formula  symmetry  system  functional  remark  result
MoSi2  I4/mmm  vacancy-mediated migration of Ni, on Mo's site, paired with a vacancy of Mo, rich limits set by the pure elements or spontaneous vacancies, ignoring other compounds  r2SCAN meta-GGA  this method missed its lab check; may not be converged with the cell's size; an upper bound; diffusion in real samples may be far faster  diffusion activation energy at the equilibrium vacancy concentration under Mo-rich conditions 9.91 eV; diffusion activation energy at the equilibrium vacancy concentration under Si-rich conditions 8.50 eV
CoSi2  Fm-3m  vacancy-mediated migration of Ag, on Co's site, paired with a vacancy of Co, rich limits set by the pure elements or spontaneous vacancies, ignoring other compounds  optB86b-vdW on r2SCAN geometries  the same calculation in r2SCAN missed its lab check; an upper bound; diffusion in real samples may be far faster  diffusion activation energy at the equilibrium vacancy concentration under Co-rich conditions 4.16 eV; diffusion activation energy at the equilibrium vacancy concentration under Si-rich conditions 2.82 eV
Al3Ti  I4/mmm  vacancy-mediated migration of Pd, on Al's site, paired with a vacancy of Al, rich limits set by the pure elements or spontaneous vacancies, ignoring other compounds  r2SCAN meta-GGA  this method missed its lab check; diffusion in real samples may be far faster  diffusion activation energy at the equilibrium vacancy concentration under Ti-rich conditions 3.04 eV; diffusion activation energy at the equilibrium vacancy concentration under Al-rich conditions 3.62 eV
Ru  P63/mmc  vacancy-mediated migration of Na, on Ru's site, paired with a vacancy of Ru  RPBE on r2SCAN geometries  the same calculation in r2SCAN missed its lab check on differences between solutes  activation energy for diffusion including vacancy formation, thermal equilibrium vacancies 4.19 eV; diffusion activation energy at constant vacancy concentration 1.54 eV
NV2  P-31m  vacancy-mediated migration of Ru, on V's site, paired with a vacancy of V, rich limits set by the pure elements or spontaneous vacancies, ignoring other compounds  RPBE on r2SCAN geometries  the same calculation in r2SCAN missed its lab check; a lower path may be missing; diffusion in real samples may be far faster  diffusion activation energy at the equilibrium vacancy concentration under V-rich conditions 4.66 eV; diffusion activation energy at the equilibrium vacancy concentration under N-rich conditions 3.39 eV
AlRu  Pm-3m  vacancy-mediated migration of Cu, on Ru's site, paired with a vacancy of Ru, rich limits set by the pure elements or spontaneous vacancies, ignoring other compounds  PBEsol on r2SCAN geometries  the same calculation in r2SCAN missed its lab check; an upper bound; diffusion in real samples may be far faster  diffusion activation energy at the equilibrium vacancy concentration under Ru-rich conditions 4.07 eV; diffusion activation energy at the equilibrium vacancy concentration under Al-rich conditions 2.82 eV
N2TaTi  I41/amd  diffusion of the Cu_N-V_N complex, an ordered alloy  r2SCAN meta-GGA  this method missed its lab check; diffusion in real samples may be far faster  E_a for diffusion, equilibrium c_v, vs. N2 4.18 eV
NiSi  Pnma  vacancy-mediated migration of Na, on Si's site, paired with a vacancy of Si, axes b < a < c, rich limits set by the pure elements or spontaneous vacancies, ignoring other compounds  r2SCAN meta-GGA  this method missed its lab check; diffusion in real samples may be far faster  diffusion activation energy at the equilibrium vacancy concentration under Ni-rich conditions 2.17 eV; diffusion activation energy at the equilibrium vacancy concentration under Si-rich conditions 3.12 eV
Re  P63/mmc  vacancy-mediated migration of Co, on Re's site, paired with a vacancy of Re  r2SCAN meta-GGA  this method missed its lab check on differences between solutes  activation energy for diffusion including vacancy formation, thermal equilibrium vacancies 4.94 eV; diffusion activation energy at constant vacancy concentration 1.69 eV
Ir  Fm-3m  V_Ir migration, self-diffusion  RPBE on r2SCAN geometries  -  activation energy for diffusion including vacancy formation, thermal equilibrium vacancies 3.92 eV
Rh  Fm-3m  vacancy-mediated migration of Si, on Rh's site, paired with a vacancy of Rh  r2SCAN meta-GGA  this method missed its lab check on differences between solutes  activation energy for diffusion including vacancy formation, thermal equilibrium vacancies 2.88 eV; diffusion activation energy at constant vacancy concentration 1.04 eV
CTi  Fm-3m  vacancy-mediated migration of Si, on Ti's site, paired with a vacancy of Ti, rich limits set by the pure elements or spontaneous vacancies, ignoring other compounds  RPBE on r2SCAN geometries  the same calculation in r2SCAN missed its lab check; an upper bound; a lower path may be missing; diffusion in real samples may be far faster  diffusion activation energy at the equilibrium vacancy concentration under Ti-rich conditions 7.85 eV; diffusion activation energy at the equilibrium vacancy concentration under C-rich conditions 7.35 eV